{"formula": "C14H10O2N2Br2", "sg": "P-1, triclinic", "xc": "r²SCAN+rVV10", "calculated minimum direct band gap [eV]": 2.12}
{"formula": "C12H19Cl2N3OPd", "sg": "P-1, triclinic", "xc": "DFT-HSE06", "calculated minimum direct band gap [eV]": 4.24, "calculated band-gap energy (incl. SOC) [eV]": 4.12}
{"formula": "half-Heusler ScPdSb", "sg": "F-43m, cubic", "xc": "DFT-r2SCAN", "mean atoms-in-molecules (AIM) basin volume for Sc [Å^3]": 11.7, "mean atoms-in-molecules (AIM) basin volume for Pd [Å^3]": 22.8, "mean atoms-in-molecules (AIM) basin volume for Sb [Å^3]": 29.3}
{"formula": "Mg-Pd-Ga compound Mg3PdGa", "sg": "Pm, monoclinic", "xc": "DFT-r2SCAN", "ε2^inter(3 eV)": 8.8, "ε2^inter(5 eV)": 3.6}
{"formula": "WO(PO4)", "sg": "Fddd, orthorhombic", "xc": "r²SCAN+U shifted to the HSE06 gap", "calculated absorption onset energy minus bandgap [eV]": 0.46, "direct absorption edge (α = 10 μm⁻¹) [eV]": 3.24, "direct absorption coefficient at 589 nm [per μm]": 2.6, "maximum theoretical PV efficiency for a 0.5-micrometer-thick absorber (direct absorption only) [%]": 16.7}
{"formula": "FeAl3", "sg": "P42/mnm", "xc": "DFT-r2SCAN", "mean Bader charge on iron atoms [e]": -4.73, "mean Bader charge on aluminum atoms [e]": 1.58}
{"formula": "erbium iron aluminum silicide ErFe4Al9Si6", "sg": "P4_2/nmc, tetragonal", "xc": "DFT-r2SCAN", "perceptual lightness L*": 79, "a* value": 0.00, "b*": 2, "C* (CIELAB color)": 2}
{"formula": "Nb-Cu compound NbCu2", "sg": "P6/mmm, hexagonal", "xc": "DFT-r2SCAN", "Nb 4d partial density of states at the Fermi level per eV per Nb atom": 0.53, "Cu 3d partial density of states at the Fermi level per eV per Cu atom": 0.048}
{"formula": "tantalum carbide Ta3C", "sg": "R-3m, rhombohedral", "xc": "DFT-r2SCAN", "product of resistivity and electron mean free path along the least favourable axis [×10⁻¹⁶ Ω m²]": 29.1}
{"formula": "AlBr2Cl", "sg": "Amm2, orthorhombic", "xc": "r²SCAN+rVV10 shifted to the HSE06 gap", "direct absorption edge (α = 1 μm⁻¹) [eV]": 5.69, "calculated absorption onset energy minus bandgap [eV]": 1.36, "direct absorption edge (α = 10 μm⁻¹) [eV]": 6.31, "direct absorption coefficient at 589 nm [per μm]": 0.00, "maximum theoretical PV efficiency for a 0.5-micrometer-thick absorber (direct absorption only) [%]": 0.0}
{"formula": "Y3GaSi3", "sg": "Imm2", "xc": "DFT-r2SCAN", "shear modulus of elasticity [GPa]": 68.8, "elastic modulus [GPa]": 165, "transverse contraction ratio": 0.20, "density [g/cm^3]": 4.75, "B [GPa]": 91.5, "elastic anisotropy (universal index)": 0.26}
{"formula": "gadolinium pyrogermanate", "sg": "P-1, triclinic", "measured": "Gd2Ge2O7 (phase not stated): refractive index = 1.922", "xc": "r²SCAN shifted to the HSE06 gap", "RI (long-wavelength limit)": 1.87, "optical permittivity ε_opt": 3.49, "refractive index at a wavelength of 589 nm": 1.90, "long-wavelength refractive-index anisotropy": 0.024, "birefringence (λ = 589 nm)": 0.025, "Vd": 49}